Calculated properties

[r2SCAN+SOC] LuAlSi (I41md): formation energy = -0.5 eV/atom
[r2SCAN+D3(BJ)] F3IZn2 (Cm) (remark: without LO-TO splitting): highest zone-center phonon frequency = 487 cm-1
[PBEsol] CaMgPd2Si2 (P-3m1), in the CaMgPd2Ga2 lattice: resistivity from phonons at 300 K (in the basal plane) = 14.59 μΩ cm, resistivity from phonons at 300 K (along c) = 62.01 μΩ cm, electron-phonon coupling constant λ = 0.524, electrons' mean free path at 300 K = 7.115 nm
[r2SCAN+D3(BJ)] Ba3CaTe4 (P4/mmm) (remark: doubtful: it includes the strain energy of another functional's geometry): formation energy = -2.0 eV/atom
[HSE06] CdO6Ra2Se (Fm-3m): lowest optical phonon at the zone centre (negative if imaginary) = 97.97 cm⁻¹
[PBEsol] B2BaCaO5 (C2): mean electron effective mass = 0.62 m_e
[r2SCAN] HgS4Te2Zn5 (R3): mean electron effective mass = 0.16 m_e
[MACE-MPA-0 (machine-learned potential)] Ge3SiTe4Ti4 (I-42m): bulk modulus = 81 GPa
[PBEsol] FrBrCl (C2/m), at 1 GPa: static dielectric constant = 8
[HSE06] LaNiO3 (Imma): density of states within about 0.2 eV of the Fermi level = 0.176 states/eV per atom
[PBEsol] BeSeTeZn (R3m), ε_[1-100] = +1.5%, uniaxial: static dielectric constant = 10
[MACE-MPA-0 (machine-learned potential)] MoNb2Pt (P4/mmm): bulk modulus = 212 GPa
[r2SCAN+D4] Al5As2P3 (R3m): formation energy = -0.7 eV/atom
[TM] CdGeN2 (I-4m2): volume = 20 Å³/atom
[r2SCAN] LiLaAg2 (R-3m): theoretical band gap = 0.0 eV
[r2SCAN] Mg4PbRh4Si3 (I4mm): density of states within about 0.4 eV of the Fermi level = 0.403 states/eV per atom
[vdW-DF3-opt1] AsCa2ClMg2Te2 (Imm2): theoretical band gap = 1.3 eV
[SevenNet-0 (machine-learned potential)] BeS4Zn3 (P-43m): volume = 19 Å³/atom
[PET-MAD-S 1.6 (machine-learned potential)] Ge4TaV (C2/m), at a pressure of 5 GPa (remark: without LO-TO splitting): highest zone-center phonon frequency = 283 cm-1
[PBEsol] Be2Hg2Se3S (Pm): volume = 21 Å³/atom
[BLYP] Hf2N3Na (P-3m1), -0.5% (0001) biaxial strain: theoretical smallest direct gap = 2.709 eV
[r2SCAN] BiBrMgS2 (C2/m): static dielectric constant = 21
[MACE-MPA-0+D3(BJ) (machine-learned potential)] AsBrTe (P63mc): bulk modulus = 19 GPa
[r2SCAN] CGe2Si5 (P3m1), applied [11-20]–[1-100] shear of +1.5%: mean distance to the nearest neighbour = 2.222 Å, shortest distance from C to its first shell of neighbours = 2.016 Å, longest distance from C to its first shell of neighbours = 2.247 Å
[SOGGA] CaCsFH2 (P4/mmm) (remark: without LO-TO splitting): highest zone-center phonon frequency = 1051 cm-1
[r2SCAN] CdLiPTe4 (I-4): lowest optical phonon at the zone centre (negative if imaginary) = 27.52 cm⁻¹
[HSE06] Fr2Tl2I3Br (Pm), -1% uniaxial strain along [001]: longest distance from Tl to its first shell of neighbours = 3.676 Å
[PBEsol+DMFT] MoO6TaV2 (R3): largest lasting moment of a d shell in the paramagnet = 2.767 μB, largest instantaneous moment of a d shell = 2.897 μB
[r2SCAN+D3(BJ)-ATM+SOC] As4Ga3In3P2 (P3m1): theoretical smallest direct gap = 0.273 eV
[B3LYP] GeLi2Se3 (Imm2): theoretical band gap = 1.8 eV
[evGW0@PBEsol] Mg2In3AlO8 (R-3m), on the lattice of Cd2In3AlO8: theoretical band gap = 3.5 eV
[GFN1-xTB (tight binding)] Al3As2GaPSb (Pm): highest zone-centre vibration of the computed cell = 406.6 cm⁻¹, energy of mixing from GaAl3As3Sb and GaAl3P3Sb in the Amm2 structure = -11.12 meV/atom